chromium boride Cr2B (No. 70), (001) face | DFT-r2SCAN | surface energy: 3.48 J/m²
K2ZnS2 (Ibam), (101) surface | DFT-r2SCAN | surface energy: 0.38 J/m²
cesium rhodium oxide CsRh3O6 (No. 81), (100) face | DFT-r2SCAN | surface energy: 0.72 J/m²
GaCo3Ta3SiAs (No. 20), (311) face, non-spin-polarized | DFT-r2SCAN (remark: may be polar) | surface energy: 2.51 J/m²